DFT results

Zn2SnO4 (P4122) with 6.25% of the Zn sites occupied by Al (1.5×10²¹ cm⁻³), neutral dopant in a periodic supercell, site coordinated by 6 O, undoped r2SCAN lattice parameters, site symmetry 2, without SOC by r²SCAN (remark: not checked against measurements) -> Fermi level above the conduction band edge 1.360 eV
amorphous phase of In-Ga-Zn-O with 1:1:4 cation stoichiometry, O atom (bonded to 1 Ga and 3 Zn; 3.22 Å from the defect) at interstitial H (charge -1; as a hydroxyl; nearest metals Zn at 2.3 Å, Zn at 2.5 Å, Zn at 2.5 Å, Zn at 2.6 Å and Ga at 2.9 Å) by r²SCAN (remark: such values missed their lab check; a learned potential made the glass; it may ionize in a larger cell; metals trap two of the electrons, and in HSE06 such forms are almost never as stable as charge +1; includes a lasting rearrangement of the glass) -> quadrupole coupling C_Q of ¹⁷O -1.81 MHz, field-gradient asymmetry η 0.78
surface reaction H2O2_ads → OOH_ads + H_ads on Ir(111) with 2.9 × 10¹⁴ cm⁻² of preadsorbed CH2CHCH2, in-plane cell area 1.03 nm² by optB88-vdW//rev-vdW-DF2 (remark: the same calculation in rev-vdW-DF2 missed its lab check on clean surfaces' barriers) -> activation barrier from the adsorbed reactant 0.58 eV
rhombohedral lanthanum aluminate, Cr_i diffusion, path: the lowest for long-range travel, charge +2 by r²SCAN (remark: rough, as the host's stress is far from linear; a rival form or path lies close; the supercell may bias an open shell's anisotropy; not checked against measurements) -> migration barrier at a hydrostatic volume change of -1.5% 2.136 eV, migration barrier at a hydrostatic volume change of +1.5% 1.944 eV, migration barrier at +2% biaxial strain in the (001) plane 1.533 eV
3C-silicon carbide, Pt at the Si position (Pt_Si), 3C polytype, charge state 0, S = 1, approximately Cs symmetry by HSE (remark: the ground state is unsure) -> net spin on all the C atoms 1.09 electrons, net spin on all the Pt atoms 0.60 electrons, net spin on all the Si atoms 0.31 electrons
halite-structured ZnO with a cation-site Li occupancy of 8.33% and compensating oxygen vacancies making up 4.17% of the O sublattice, cell and ions relaxed to zero stress, single Zn44Li4O46 SQS cell by DFT-LDA (remark: the same calculation in r2SCAN+rVV10 missed its lab check) -> energy relative to the wurtzite phase 141.1 meV per formula unit
amorphous In-Ga oxide (In:Ga = 1:5), O atom (neighbours Ga at 1.86 Å (which has 4 O), Ga at 1.98 Å (5 O), In at 2.17 Å (6 O); 2.86 Å from the defect) at an O vacancy with one H 3.0 Å away (charge 0; as H on metal; the missing O was bonded to 3 Ga; the metals nearest to the vacant site are Ga at 1.6 Å, Ga at 1.8 Å, Ga at 2.2 Å, Ga at 3.5 Å and Ga at 3.5 Å) by r²SCAN (remark: a learned potential made the glass; this form is never the stable one in HSE06) -> net s spin on the atom (in its PAW sphere) 0.007 electrons, net p spin on the atom (in its PAW sphere) 0.096 electrons
titanium trialuminide in #139, D0₂₂, shear (001)/[010], all other stress components relaxed by GGA-PBEsol -> true shear stress (at 21% shear strain) 15.5 GPa, true shear stress (at 22.8% shear strain) 15.8 GPa, true shear stress (at 23.6% shear strain) 15.5 GPa
pristine (0001) facet of β-phase Si3N4, N atom (bonded to 2 C and Hf) of intact adsorbed HfCp(NMe2)3, θ = 0.67 nm⁻² by PBEsol ΔSCF on r2SCAN+rVV10 geometries (remark: not checked against measurements; the surface is metastable, as it has a lower form; partly dissociated, with a bond stretched by over 18%; at best metastable, as a reacted form is lower) -> core-level N 1s binding-energy shift (relative to N bonded to 2 C and Hf in gaseous HfCp(NMe2)3, a mean over 3 such atoms) 0.36 eV
2D Ga2S3 monolayer of the α-In2Se3 structure type, at +4% biaxial strain, in a form with both metals fourfold, on the polar form's lattice by GGA-PBEsol (remark: not checked against measurements) -> energy relative to the polar form 61.66 meV per 5-atom cell
a single Nb adatom at a close-packed step of Rh(100) by r2SCAN+rVV10 (remark: this method missed its lab check on barriers; the program warned about an electronic state; the slab's magnetism may be an artefact) -> hopping barrier on the upper terrace 1.122 eV, hopping barrier along the step's foot 0.846 eV, barrier for descending the step by a hop, from its upper edge 1.816 eV, Ehrlich-Schwoebel barrier by a hop (descent saddle less terrace saddle) 1.050 eV, barrier for descending the step by exchange, from its upper edge 0.682 eV, Ehrlich-Schwoebel barrier by exchange (descent saddle less terrace saddle) -0.083 eV
non-crystalline HfO2 bearing 6.7 OH nm⁻², then with Br in place of OH at 3.3 nm⁻², recoil ejection of Br from the surface, 1.19 nm² slab at 0 K, Br launched along the outward normal from 2.00 Å below the top atom, 2 bonds to substrate Hf by HSE06 on r2SCAN geometries (remark: not checked against measurements; a learned potential made the glass) -> frozen-atom removal energy (to take neutral Br far away with every atom frozen) 5.05 eV